r2SCAN predicts that Cu4MgY [F-43m] (remark: not checked against measurements) has a PDOS_Y-s(E_F)/ΣPDOS(E_F) of 9 %, an Y p-state weight in the summed PDOS at E_F of 2 %, an Y d-orbital share of the PDOS at E_F of 28 %, a PDOS_Mg-s(E_F)/ΣPDOS(E_F) of 2 %, a Mg p-state weight in the summed PDOS at E_F of 7 % and a PDOS_Cu-s(E_F)/ΣPDOS(E_F) of 13 %.
r2SCAN gives Ca2GePd3 [R-3m] (remark: not checked against measurements) a PDOS_Ge-s(E_F)/ΣPDOS(E_F) of 5 % and a Ge p-state weight in the summed PDOS at E_F of 16 %.
r2SCAN gives CuAl2-type AgIn2 (remark: not checked against measurements) a PDOS_Ag-s(E_F)/ΣPDOS(E_F) of 5 %, an Ag p-state weight in the summed PDOS at E_F of 3 %, an Ag d-orbital share of the PDOS at E_F of 5 %, a PDOS_In-s(E_F)/ΣPDOS(E_F) of 18 %, an In p-state weight in the summed PDOS at E_F of 69 % and an In d-orbital share of the PDOS at E_F of 1 %.
r2SCAN predicts that Re3B [Cmcm] (remark: not checked against measurements; the lattice has imaginary phonons at 295 K in one or more functionals) has a PDOS_Re-s(E_F)/ΣPDOS(E_F) of 1 %, a Re p-state weight in the summed PDOS at E_F of 1 %, a Re d-orbital share of the PDOS at E_F of 92 %, a PDOS_B-s(E_F)/ΣPDOS(E_F) of 1 % and a B p-state weight in the summed PDOS at E_F of 4 %.
r2SCAN predicts that Au3Zr [Pmmn] (in the setting with a < b) (remark: not checked against measurements) has a PDOS_Zr-s(E_F)/ΣPDOS(E_F) of 3 %, a Zr p-state weight in the summed PDOS at E_F of 2 %, a Zr d-orbital share of the PDOS at E_F of 59 %, a PDOS_Au-s(E_F)/ΣPDOS(E_F) of 6 %, an Au p-state weight in the summed PDOS at E_F of 15 % and an Au d-orbital share of the PDOS at E_F of 15 %.
r2SCAN predicts that L12 Pt3Ag [Pm-3m] (remark: not checked against measurements) has a PDOS_Pt-s(E_F)/ΣPDOS(E_F) of 7 %, a Pt p-state weight in the summed PDOS at E_F of 3 %, a Pt d-orbital share of the PDOS at E_F of 84 %, a PDOS_Ag-s(E_F)/ΣPDOS(E_F) of 2 % and an Ag d-orbital share of the PDOS at E_F of 4 %.
r2SCAN predicts that palladium silicide (Pd2Si) [P-62m] (remark: not checked against measurements) has a PDOS_Si-s(E_F)/ΣPDOS(E_F) of 7 %, a Si p-state weight in the summed PDOS at E_F of 39 %, a PDOS_Pd-s(E_F)/ΣPDOS(E_F) of 4 %, a Pd p-state weight in the summed PDOS at E_F of 7 % and a Pd d-orbital share of the PDOS at E_F of 43 %.
r2SCAN predicts that MgNi2Sn [Fm-3m] (remark: not checked against measurements) has a Sn p-state weight in the summed PDOS at E_F of 23 %.
r2SCAN gives B2LuRh3 [P6/mmm] (remark: not checked against measurements) a PDOS_Lu-s(E_F)/ΣPDOS(E_F) of 3 %, a Lu d-orbital share of the PDOS at E_F of 16 %, a PDOS_Rh-s(E_F)/ΣPDOS(E_F) of 4 %, a Rh p-state weight in the summed PDOS at E_F of 3 %, a Rh d-orbital share of the PDOS at E_F of 54 % and a PDOS_B-s(E_F)/ΣPDOS(E_F) of 2 %.
r2SCAN gives LiPd2Sn [Fm-3m] (remark: not checked against measurements; the lattice has imaginary phonons at 295 K in one or more functionals) a PDOS_Li-s(E_F)/ΣPDOS(E_F) of 2 %, a Li p-state weight in the summed PDOS at E_F of 2 %, a PDOS_Pd-s(E_F)/ΣPDOS(E_F) of 9 %, a Pd p-state weight in the summed PDOS at E_F of 3 %, a Pd d-orbital share of the PDOS at E_F of 44 % and a PDOS_Sn-s(E_F)/ΣPDOS(E_F) of 4 %.
r2SCAN gives GaNi2Sc [Fm-3m] (remark: not checked against measurements) a PDOS_Sc-s(E_F)/ΣPDOS(E_F) of 1 %, a Sc d-orbital share of the PDOS at E_F of 20 %, a PDOS_Ni-s(E_F)/ΣPDOS(E_F) of 4 %, a Ni p-state weight in the summed PDOS at E_F of 3 %, a Ni d-orbital share of the PDOS at E_F of 52 % and a PDOS_Ga-s(E_F)/ΣPDOS(E_F) of 2 %.
r2SCAN gives ScRuSi [Pnma] (remark: not checked against measurements) a PDOS_Si-s(E_F)/ΣPDOS(E_F) of 1 %, a Si p-state weight in the summed PDOS at E_F of 21 % and a Si d-orbital share of the PDOS at E_F of 1 %.
r2SCAN predicts that LuPdAl [P-62m] (remark: not checked against measurements; the lattice has imaginary phonons at 295 K in one or more functionals) has a PDOS_Lu-s(E_F)/ΣPDOS(E_F) of 4 %, a Lu p-state weight in the summed PDOS at E_F of 2 %, a Lu d-orbital share of the PDOS at E_F of 42 %, a PDOS_Pd-s(E_F)/ΣPDOS(E_F) of 2 %, a Pd p-state weight in the summed PDOS at E_F of 4 % and a Pd d-orbital share of the PDOS at E_F of 12 %.
r2SCAN predicts that fluorite-type PtGa2 [Fm-3m] (remark: not checked against measurements) has a PDOS_Pt-s(E_F)/ΣPDOS(E_F) of 2 %, a Pt p-state weight in the summed PDOS at E_F of 4 %, a Pt d-orbital share of the PDOS at E_F of 22 %, a PDOS_Ga-s(E_F)/ΣPDOS(E_F) of 11 %, a Ga p-state weight in the summed PDOS at E_F of 61 % and a Ga d-orbital share of the PDOS at E_F of 1 %.
r2SCAN gives AgInLi2 [F-43m] (remark: not checked against measurements) an In p-state weight in the summed PDOS at E_F of 70 %.
r2SCAN predicts that C54-titanium disilicide (a < b < c axis setting) (remark: not checked against measurements) has a Ti p-state weight in the summed PDOS at E_F of 1 %, a Ti d-orbital share of the PDOS at E_F of 70 %, a PDOS_Si-s(E_F)/ΣPDOS(E_F) of 3 %, a Si p-state weight in the summed PDOS at E_F of 23 % and a Si d-orbital share of the PDOS at E_F of 3 %.